At the r2SCAN level, tetragonal BaPt₂Zn₄ in No. 136 shows an imaginary part of the interband dielectric function at 0.5 eV of 32, an imaginary part of the interband dielectric function at 0.75 eV of 28, an imaginary part of the interband dielectric function at 1 eV of 25, an imaginary part of the interband dielectric function at 1.25 eV of 22, an imaginary part of the interband dielectric function at 1.5 eV of 20 and an imaginary part of the interband dielectric function at 2 eV of 24.
According to r2SCAN, rhombohedral Cs₃Rb₃MgF₈ in No. 166 has an electron effective mass mn* (density of states) of 0.67 m_e, an effective density of states at the conduction band edge at 300 K of 1.4e+19 per cm³, an energy distance from the lowest conduction band to the next of 1.83 eV, a mh* of 5.8 m_e, a hole density-of-states effective mass of 11 m_e and an effective density of states in the valence band at 300 K of 9.4e+20 per cm³.